Computed values

K3Mn2Cl7 (I4/mmm, No. 139) by r2SCAN+U -> max. atomic moment 4.43 μ_B, μ_0M_s 0.00 T, energy change from FM to the most stable non-FM ordering -37 meV per magnetic atom
BaCrSe2 (Pnma, No. 62) by PBE -> max. atomic moment 3.06 μ_B, μ_0M_s 0.00 T, energy change from FM to the most stable non-FM ordering -270 meV per magnetic atom
ZnFeI2F2 (I4122, No. 98) by r2SCAN+U -> max. atomic moment 3.35 μ_B, μ_0M_s 0.00 T, energy change from FM to the most stable non-FM ordering -9 meV per magnetic atom
ZrTiCr2Ge2 (P-62m, No. 189) by r2SCAN -> max. atomic moment 2.49 μ_B, μ_0M_s 0.46 T, absolute value of the spin polarization at EF 16 %, energy change from FM to the most stable non-FM ordering 113 meV per magnetic atom
MnCoZnGe (F-43m, No. 216) by r2SCAN -> max. atomic moment 3.36 μ_B, μ_0M_s 0.93 T, absolute value of the spin polarization at EF 50 %, energy change from FM to the most stable non-FM ordering 86 meV per magnetic atom
LiFeCl4 (P21/c, No. 14) by r2SCAN+U+rVV10 -> max. atomic moment 4.01 μ_B, μ_0M_s 0.00 T, energy change from FM to the most stable non-FM ordering -70 meV per magnetic atom
BaSr3Nb2Mo2O12 (P-4, No. 81) by r2SCAN+rVV10 -> max. atomic moment 1.33 μ_B, μ_0M_s 0.00 T, absolute value of the spin polarization at EF 0.0 %, energy change from FM to the most stable non-FM ordering -181.2 meV per magnetic atom
CsCuO2 (Fd-3m, No. 227) by r2SCAN+rVV10 -> max. atomic moment 0.07 μ_B, μ_0M_s 0.02 T, absolute value of the spin polarization at EF 48 %
Gd5CuBi3 (P63/mcm, No. 193) by r2SCAN+rVV10 -> max. atomic moment 7.64 μ_B, μ_0M_s 1.90 T, absolute value of the spin polarization at EF 64 %, energy change from FM to the most stable non-FM ordering 88 meV per magnetic atom
NaAg3Fe2O6 (C2/m, No. 12) by r2SCAN+U -> max. atomic moment 3.64 μ_B, μ_0M_s 0.62 T, absolute value of the spin polarization at EF 100 %, energy change from FM to the most stable non-FM ordering 36 meV per magnetic atom
MnPdSn (F-43m, No. 216) by r2SCAN+rVV10 -> max. atomic moment 4.12 μ_B, μ_0M_s 0.79 T, absolute value of the spin polarization at EF 27 %, energy change from FM to the most stable non-FM ordering 59 meV per magnetic atom
LiMnSb (F-43m, No. 216) by r2SCAN -> max. atomic moment 4.31 μ_B, μ_0M_s 0.00 T, energy change from FM to the most stable non-FM ordering -124 meV per magnetic atom